| Compound | Symmetry | System | Functional | Average strain perpendicular to the loading direction [%] |
|---|---|---|---|---|
| ZnIn2 | #140 | +1.6% [001] uniaxial strain | PBE | -0.410 |
| TlGaSSe | #187 | +1% [1-100] uniaxial strain | PBE+D3(BJ) | -0.272 |
| LaPt2Si | #166 | +1% [11-20] uniaxial strain | PBEsol | -0.355 |
| hexagonal diamond Si | P63/mmc | +0.8% uniaxial strain along [0001] | r2SCAN | -0.108 |
| Sc2O3 | R3m | +1% uniaxial strain along [1-100] | PBEsol | -0.396 |
| ZnSiN2 | #160 | -0.75% [11-20] uniaxial strain | PBEsol | 0.200 |
| Zr5HfCN5 | #156 | -1.5% [1-100] uniaxial strain | PBEsol | 0.421 |
| NbAsO5 | P4/nmm | -2% uniaxial strain along [110] | PBE | 0.845 |
| 2H-AlN | - | -1.5% [11-20] uniaxial strain | PBE | 0.356 |
| 2H-WSe2 | #194 | +1.6% [1-100] uniaxial strain | PBE+D3(BJ) | -0.261 |
| HfN | #194 | -0.8% [0001] uniaxial strain | PBE | 0.148 |
| Ba3TaTi2O9 | P4/mmm | -1% uniaxial strain along [110] | PBE | 0.270 |
| CuAu-ordered Ga0.5Al0.5N | - | -2% [001] uniaxial strain | PBEsol | 0.721 |
| ordered Cd0.5Hg0.5Se0.5Te0.5 | #160 | +1% [0001] uniaxial strain | PBEsol | -0.304 |
| BiSb3Te6 | #160 | -2.4% [1-100] uniaxial strain | PBE+D3(BJ) | 0.808 |
| TiMoC | #156 | -0.5% [0001] uniaxial strain | PBEsol | 0.108 |
| NbW2Mo3S6Se6 | P-62m | -1.5% uniaxial strain along [0001] | rev-vdW-DF2 | 0.089 |
| W2MoO9 | #164 | +3% [0001] uniaxial strain | r2SCAN | -1.085 |
| ordered CoGa0.5Al0.5 | #123 | +2% [110] uniaxial strain | PBEsol | -0.486 |
| Zn2AsBr | #160 | +1.5% [11-20] uniaxial strain | LDA | -0.520 |
| In4GaSb5 | R3m | -0.5% uniaxial strain along [11-20] | PBE | 0.133 |
| IrCo2 | #156 | +1% [1-100] uniaxial strain | PBE | -0.261 |
| ordered Cd0.5Zn0.5Se0.5Te0.5 | #156 | -3% [1-100] uniaxial strain | PBE | 0.921 |
| V3W4N7 | #156 | +1.6% [0001] uniaxial strain | r2SCAN | -0.331 |
| LaYO3 | #156 | +1.2% [1-100] uniaxial strain | PBE | -0.526 |
| ordered Sn0.5Si0.5C | #156 | -3% [0001] uniaxial strain | PBEsol | 0.510 |
| Ni3TeP3Cl3 | #146 | +1.6% [0001] uniaxial strain | PBE+D3(BJ) | -0.364 |
| TiMoSeS | #156 | -0.75% [11-20] uniaxial strain | PBEsol | 0.209 |
| TaWCrC | #164 | -2.4% [0001] uniaxial strain | LDA | 0.630 |
| ordered AlAs0.5P0.5 | #115 | -1.5% [110] uniaxial strain | PBE | 0.498 |
| ordered W0.5Mo0.5Co3 | #187 | -1% [11-20] uniaxial strain | PBE | 0.261 |
| In3B3P5As | #156 | +1% [0001] uniaxial strain | PBE | -0.243 |